Computed values

Crystal  Symmetry  Case  Functional  Result
InGaAsSb  Pmm2, No. 25  -1.2% [100] uniaxial strain  PBE  energy relative to the unstrained cell 0.969 meV/atom; uniaxial stress, positive in tension -0.842 GPa
FeNbTe<sub>4</sub>  Pm, No. 6  -  rev-vdW-DF2  lattice constant a 6.232 Å; lattice constant b 3.638 Å; lattice constant c 12.96 Å; density 7.450 g/cm³; mean distance to the nearest neighbour 2.655 Å; β of the conventional cell 90.16 °
BaCaCd4Sb4  P2/m  +4.5% uniaxial strain along [010], other dimensions held  PET-OMat-S (machine-learned potential)  energy relative to the unstrained cell 12.10 meV/atom; uniaxial stress, positive in tension 2.607 GPa
In5P2Sb3  Imm2  +1% uniaxial strain along [010]  PBEsol  calculated band gap 0.00 eV